Task: estimate the PBEsol result for N at the O position (3-fold site) in m-HfO$_2$ (6.25% N).
Answer: net magnetic moment of the simulation cell (spin only) 0.999 μB

Q: What does PBEsol give for neutral antisite Hg on the Se sublattice in rhombohedral ordered Cd$_{0.5}$Hg$_{0.5}$S$_{0.5}$Se$_{0.5}$ in R3m (under -3% of biaxial strain in the (0001) plane (on the ordered crystal's own axes), 28-atom cell, from the pure elements)?
A: The energy of formation is 2.4 eV.

Q: What does PBEsol give for In at the Li position in rhombohedral LiMg$_2$Pt in R$\bar{3}$m (under +2% of biaxial strain in the (111) plane, 1 in 8) (remark: doubtful: it includes the strain energy of another functional's geometry)?
A: The substitution energy is 0.5 eV.

Q: What does MACE-MPA-0 (machine-learned potential) give for tetragonal ordered Ga$_{0.2}$Al$_{0.8}$P in I$\bar{4}$m2?
A: The heat of formation is -0.6 eV/atom.